At the HSE03 level, W_{Zr} in Zr4Nb2C3N3 (space group C2/m) (1 out of 12) shows a density of states within about 0.4 eV of the Fermi level of 0.229 states/eV per atom.

According to EV93, Sc6SiS5 (space group C2/m) has a density of states within about 0.4 eV of the Fermi level of 0.442 states/eV per atom.

At the rVV10 level, Vac_{Se}^{0} (site 1 of 5) in Sn3Ge2Se10 (space group P-3m1) (45 atoms per supercell) shows a mean outward shift of the defect site's first shell of neighbours of 0.148 Å and a largest shift of a host atom of 0.149 Å.

According to LAK, ZrTe3 (space group P2_1/m) (remark: doubtful: it includes the strain energy of another functional's geometry) has a formation energy of -0.68 eV per atom.

According to DFT (PBEsol), NiAl12 (space group Im-3) has a density of states within about 0.4 eV of the Fermi level of 0.413 states/eV per atom.

According to HISS, the ZnAl3 (110) surface (space group P4/mmm) (6.0 Å thick) has a density of states within about 0.2 eV of the Fermi level of 0.420 states/eV per atom.

According to DFT (LDA), Bi_{Y} in AlB2-type YB2 (space group P6/mmm) (1 out of 8) (remark: doubtful: it includes the strain energy of another functional's geometry) has a substitution energy of 4.00 eV.

At the DFT (LDA) level, the VRuNiGa (100) surface (space group I-4m2) (3.8 Å thick) (remark: doubtful: it includes the strain energy of another functional's geometry) shows a surface energy of 2.55 J/m².

At the DFT (r2SCAN) level, the inverse Heusler Fe2CoAl (110) surface (4.0 Å thick) shows a surface energy of 2.20 J/m².

According to r²SCAN+D3(BJ), the LiCdBO3 (110) surface (space group P-1) (13.1 Å thick) has an ionization energy of 5.36 eV.

According to PET-OMat-S (machine-learned potential), Sc2TeSe (space group P-6m2) has a bulk modulus of 68 GPa.

At the mBEEF level, the SrHgPb (11-20) surface (space group P6_3mc) (10.0 Å thick) shows an electron affinity of 3.40 eV.

According to DFT (PBEsol), a (010) film of Ni5Si (about 11 Å thick, with Cu for the outermost Ni) has a work function of 4.51 eV.

At the DFT (r2SCAN) level, Ga_{Zn} in Mg5Ag2Zn (space group Pbam) (1 out of 4) shows a lattice constant a of 5.871 Å, a lattice constant b of 11.18 Å, a lattice constant c of 4.611 Å, a mean distance from the doped site to its 8 nearest neighbours of 2.829 Å and a change in volume per atom of 0.343 %.

According to DFT (r2SCAN), a (11-20) film of LaFe2Si (≈8-Å-thick layer with the outermost Fe substituted by Mn, indices in the ordered crystal's lattice basis) has a magnetic moment of 1.49 μB per atom.

According to r²SCAN+D4, a neutral Zn-on-Se antisite (site 2 of 3) in Zn2SSe (space group P1) (36-atom cell) (remark: doubtful) has a net spin moment of the cell of 2 μB.

According to hybrid DFT (HSE06), Cs2PdCuCl6 (space group I4/mmm) has a density of states within about 0.4 eV of the Fermi level of 0.203 states/eV per atom.

According to r²SCAN+D3(BJ), FeC6Sn2N6 (space group P-3) has a hole mass (harmonic mean over directions) of 2.681 m_e.

According to hybrid DFT (HSE06), the (10-10) surface of Hf3Ir3GaGe2 (space group P-62m) (16.9 Å film) (remark: doubtful: it includes the strain energy of another functional's geometry) has a surface energy of 2.73 J/m².

According to mBEEF, the Al3PAs2 (10-10) surface (space group P6_3mc) (10.3 Å thick) (remark: doubtful: it includes the strain energy of another functional's geometry) has a surface energy of 0.78 J/m².

According to DFT (PBEsol), the (11-20) surface of MgBeZn2Te4 (space group P3m1) (6.4 Å film) has an ionization energy of 5.55 eV.

At the DFT (r2SCAN) level, the (001) surface of Sc6Ag5Sn (space group Immm) (14.4 Å film) shows a surface energy of 1.27 J/m².

At the hybrid DFT (HSE06) level, the Ru2CoAl2 (001) surface (space group I4/mmm) (21.1 Å thick) shows a work function of 3.26 eV.

According to hybrid DFT (HSE06), the InGa4PSb4 (11-20) surface (space group R3m) (4.3 Å thick) has a calculated smallest direct gap of 2.001 eV.

According to DFT (LDA), the Al2B3P4As (11-20) surface (space group R3m) (3.5 Å thick) has an ionization energy of 5.54 eV.

At the r²SCAN+SOC level, the (001) surface of NbAu4 (space group I4/mmm) (10.2 Å film) shows a work function of 5.06 eV.

According to hybrid DFT (HSE06), PtPd3Ni4Si8 (space group Pm) has a density of states within about 0.4 eV of the Fermi level of 0.210 states/eV per atom.

At the DFT (PBEsol) level, Co substituting for Ni (next to 6 Fe and 6 Ni) in Fe2Ni7 (space group P-31m) (1 in 21) shows a density of states within about 0.4 eV of the Fermi level of 1.126 states/eV per atom, a spin polarisation near the Fermi level of -51.68 %, a net spin moment of the cell of 29.86 μB and a largest spin moment on one atom of 2.604 μB.

According to CHGNet 0.3.0 (machine-learned potential), wurtzite CdO (space group P6_3mc) has a bulk modulus of 93 GPa. Measurements on CdO (monteponite, Fm-3m) find a bulk modulus of 148 GPa (isothermal).

According to DFT (r2SCAN), Ga_{Pd} in B2 PdAl (25% Ga substitution) has a lattice constant a of 3.079 Å, a mean distance from the doped site to its 8 nearest neighbours of 2.687 Å and a change in volume per atom of 2.701 %.

At the DFT (PBEsol) level, the Ni8ZnSi2 (001) surface (space group Immm) (10.6 Å thick) shows a work function of 5.05 eV.

At the PET-OMat-S (machine-learned potential) level, the Mg2YPd (001) surface (space group Cmcm) (4.1 Å thick) shows a surface energy of 0.93 J/m².